Simulation summary

Mg₅PdAl in P4/mmm, no. 123, neutral Al vacancy, 56 atoms/cell | DFT (LDA) | N(E) within ~0.4 eV of EF: 0.368 states/eV per atom
FeNiTi₂O₆ in R3, no. 146 | DFT-PBEsol | N(E) within ~0.4 eV of EF: 0.510 states/eV per atom | spin polarisation of the electronic states near the Fermi level: -99.86 % | maximum site-projected spin moment: 3.604 μB | mixing energy relative to NiTiO₃ and FeTiO₃ in the R3̄ structure: 11.22 meV/atom
Ti₂CrRh in P4/mmm, no. 123, neutral Ti vacancy, 32 atoms/cell | r²SCAN+rVV10 | N(E) within ~0.4 eV of EF: 0.594 states/eV per atom | spin polarisation of the electronic states near the Fermi level: -56.94 % | total spin magnetic moment of the cell: 10.28 μB | maximum site-projected spin moment: 2.237 μB
ordered Sn₀.₁₂₅Ge₀.₈₁₂₅Si₀.₀₆₂₅ in Cm, no. 8, neutral Sn self-interstitial, 32 atoms/cell | DFT-HSE06 (remark: doubtful: a label or description may not fit the structure that was computed) | N(E) within ~0.4 eV of EF: 0.054 states/eV per atom
La₂Pd₃CuAl₄ in P4̄m2, no. 115, neutral Al on the Pd site (4-fold site), 30 atoms/cell | DFT-r2SCAN | N(E) within ~0.4 eV of EF: 0.631 states/eV per atom
T′-La₂CuO₄ in I4/mmm, no. 139, Si substitutional on Cu, 1/5 substitution | vdW-DF | N(E) within ~0.4 eV of EF: 0.173 states/eV per atom
Ta₂Mo₃S₅Se₅ in P1, no. 1 | DFT-HSE06 | N(E) within ~0.4 eV of EF: 0.269 states/eV per atom
V₅RhSi₂ in P4̄m2, no. 115 | HISS | N(E) within ~0.4 eV of EF: 0.447 states/eV per atom
Y₆Pd₃In₂₃Sn in P2/m, no. 10 | DFT-HSE06 | N(E) within ~0.4 eV of EF: 0.319 states/eV per atom
HfRuNiZn in Pmmm, no. 47, Ti substitutional on Hf, 12.5% Ti doping | DFT-HSE06 | N(E) within ~0.4 eV of EF: 0.175 states/eV per atom
Ti5CuSb3 in P63/mcm, Mo substituting for Ti (8-fold site), 1 in 20 | DFT-r2SCAN | N(E) within ~0.4 eV of EF: 0.659 states/eV per atom
TiNb₂Zn₆ in P6/mmm, no. 191, neutral H at an interstitial site, 27 atoms/cell | vdW-DF-cx | N(E) within ~0.4 eV of EF: 0.552 states/eV per atom
MoNi₄Pd₂Zn in P4̄m2, no. 115 | DFT-PBEsol | N(E) within ~0.4 eV of EF: 0.716 states/eV per atom | mixing energy relative to MoPd₆Zn and MoNi₆Zn in the P4/mmm structure: 32.73 meV/atom
Pt₂Ag₃ in P2/m, no. 10, neutral Ag vacancy (site 2 of 3), 30 atoms/cell | TM | N(E) within ~0.4 eV of EF: 0.515 states/eV per atom
WTiSi₂C₄ in P3m1, no. 156, Sn substitutional on Si (site 2 of 2), 5.56% Sn doping | DFT-HSE06 (remark: doubtful: the cells may differ in a second way, such as a distortion that only some of them made, so their differences needn't come from the stated change) | N(E) within ~0.4 eV of EF: 0.135 states/eV per atom
ordered Hf₀.₇₅Ti₀.₂₅S₀.₅Se₁.₅ in C2/m, no. 12 | rVV10 | N(E) within ~0.4 eV of EF: 0.180 states/eV per atom